Computed values

A neutral Li vacancy in LiGaI4 (I-4) (48-atom cell, from the pure elements) was studied in HSE06 (remark: doubtful: it includes the strain energy of another functional's geometry), where its energy of formation equals 3.94 eV.

Tl₂MnCl₂Br₄ (I4/mmm, No. 139) was studied in PBEsol, where its maximum local spin moment equals 2.792 μB.

Hg₂Zn₃Se₃STe (Pm, No. 6) was studied in PET-OMAD-S (machine-learned potential), where its V/N equals 25.3 Å^3/atom.

ZrIrSb (P4̄2m, No. 111) was studied in PBEsol, where its near-Fermi-level density of states (DOS, window half-width ≈ 0.4 eV) equals 0.334 states/eV per atom, its arithmetic mean of the Voigt and Reuss shear moduli equals 61.98 GPa, its Young's modulus (Voigt–Reuss–Hill average) equals 163.5 GPa, its C11 equals 244.5 GPa, its C12 equals 105.8 GPa and its C13 equals 104.3 GPa.

Ru2Cu7PtAl4 (Amm2) was studied in MACE-MPA-0 (machine-learned potential), where its V/N equals 13.4 Å^3/atom.

Within HSE06, Hf₂PtSi₂ (P4/mbm, No. 127) (remark: doubtful: it includes the strain energy of another functional's geometry) is found to have a formation energy per atom of -1.06 eV atom⁻¹.

Within HSE06, a Re atom occupying a Mn lattice site in MnZnGa₂ (P4/mmm, No. 123) (site fraction 1/8) is found to have a near-Fermi-level density of states (DOS, window half-width ≈ 0.4 eV) of 0.242 states/eV per atom, a near-EF spin polarization of -1.45 %, a total spin moment ms of the cell of 1.742 μB and a maximum local spin moment of 4.184 μB.

CaRhBi(110) (Pnma, No. 62) (film 7.9 angstroms in thickness) was studied in PBEsol, where its surface energy equals 1.09 J m-2.

Within PET-OMat-S (machine-learned potential), an Al atom occupying a Si lattice site (5-fold site) in TbIrSi₃ (I4mm, No. 107) (site fraction 1/15) is found to have a ΔE_sub of 0.30 eV.

A Cu atom occupying a Ge lattice site in tungsten digermanide (I4/mmm, No. 139) (site fraction 1/18) was studied in PBEsol, where its ΔE_sub equals 0.63 eV.

Within LDA, Sr₅CaHfO₈ (Immm, No. 71) is found to have a conduction-band effective mass of 0.45 mₑ.

Within LDA, a (100) film of BaFeSi₃ (~8 Å thick, indexed on the ordered crystal's axes, outermost Fe replaced by Cu) is found to have a near-Fermi-level density of states (DOS, window half-width ≈ 0.2 eV) of 0.504 states/eV per atom.